Calculated properties

bixbyite In2O3, interstitial O next to a Mo-on-In substitution, charge 0, spin 1/2, on the In site with 6 O at a mean 2.19 Å, about C1 symmetry, nucleus: In with 7 O at 2.14 to 2.30 Å, 3.52 Å from the atom with the most spin by HSE06 (remark: the isotropic part lacks core polarization) -> isotropic hyperfine coupling constant a_iso for ¹¹⁵In 103 MHz, axial component of the ¹¹⁵In hyperfine tensor, (A∥ − a_iso)/2 2.39 MHz
clean β-Ga2O3(010), reaction GaCl3(PEt3)* + 3 H* (on O) → Ga vacancy holding 3 H + GaCl3(PEt3)(g) at a top Ga atom (originally bonded to 3 O), 1.37 nm² surface cell by RPBE//r²SCAN+rVV10 (remark: not checked against measurements; a state may be metastable; the surface is metastable, as it has a lower form) -> energy to desorb the etch product 0.71 eV
gaseous GaC9F6H16NO2 in the saturated vapor over solid Ga2(C7H10F6NO2)2(Me)4 (C7H10F6NO2 has SMILES COCCNCC([O-])(C(F)(F)F)C(F)(F)F), hypothetical P21/c molecular crystal with 2 formula units in the primitive cell, packing taken from the In analog by PBE0-D4//rev-vdW-DF2 (remark: the same calculation in rev-vdW-DF2 missed its lab check on differences between like compounds; melting and decomposition are ignored; this method overstates metal-organics' vapor pressures, on average over tenfold; the molecule's bonds changed as the crystal relaxed, so its structure may be wrong; the molecule's bonding changes as it leaves the crystal) -> amount fraction at the temperature at which the equilibrium vapour pressure is 1 Torr 1
surface reaction SiHCl3_ad → SiHCl2_ad + Cl_ad on Si-terminated NbSi2(10-12) in the presence of 11.7 coadsorbed F per nm², surface cell area 1.53 nm² by harmonic transition-state theory on RPBE//rev-vdW-DF2 (remark: the surface itself rearranges; the layer rearranges into a lower form than its reference; the layer has a lower arrangement that the search missed; the barrier may be too high, as the path starts above the reactants' lowest state; counts from the reactant's rearranged layer; the top may be too high, as its layer is in a higher form than the reactant's; may include a further rebuilding of the surface; the reactant is unbound in this method, so this means little) -> 200 °C forward rate constant, log10(k/s⁻¹) -9.4, 300 °C forward rate constant, log10(k/s⁻¹) -5.7, 400 °C forward rate constant, log10(k/s⁻¹) -3.1
amorphous Ga-Zn oxide (Ga:Zn = 1:2), O atom (bonded to 1 Ga and 2 Zn; 1.92 Å from the defect) at an O vacancy (charge +2; the missing O was bonded to 3 Zn; nearest metals Zn at 1.8 Å, Zn at 1.9 Å, Ga at 3.0 Å, Ga at 3.1 Å and Ga at 3.2 Å) by HSE06 on r²SCAN geometries (remark: such values missed their lab check; a learned potential made the glass; includes a lasting rearrangement of the glass) -> C_Q (e²qQ/h) of ¹⁷O -4.74 MHz
gaseous SiH2(SH), name: dihydrido(sulfanyl)silicon by binary-encounter-Bethe (BEB) theory on G0W0 levels//ωB97X-D3(BJ) (remark: not checked against measurements) -> total electron-impact ionization cross section at 10 eV 0.244 Å², total electron-impact ionization cross section at 12 eV 0.757 Å², total electron-impact ionization cross section at 15 eV 2.11 Å², total electron-impact ionization cross section at 20 eV 4.38 Å², total electron-impact ionization cross section at 30 eV 7.16 Å², total electron-impact ionization cross section at 50 eV 8.77 Å²
defective α-AlF3(01-12) surface with one AlF3 added as an ad-unit, reaction Al(OH)3* → Al(OH)3(g) at the added Al atom (originally bonded to 5 F), 1.92 nm² surface cell by rev-vdW-DF2//r²SCAN+rVV10 (remark: not checked against measurements; a state is an ion pair, not a neutral adsorbed molecule) -> energy to desorb the etch product 4.10 eV
Na_i in amorphous WSi2, starting positions at the largest voids, after relaxation, mean over sites by r2SCAN (remark: a learned potential made the glass) -> Bader charge of Na at rest 0.78 e, V_Bader(Na) at the energy minimum 7.1 Å3, local magnetic moment of Na in the relaxed position 0 μ_B, shortest Na–X distance (X = any atom), relaxed geometry 2.64 Å